compound & case & functional & remark & quadrupole coupling C_Q of ⁶⁷Zn [MHz] \\
\hline
amorphous InGaZnO4 of low density (5.53 g/cm³) & Zn atom (bonded to 4 O at 1.87 to 2.14 Å), defect-free, quenched sample 6 & r2SCAN with semicore states & such values missed their lab check; a learned potential made the glass & 47.5 \\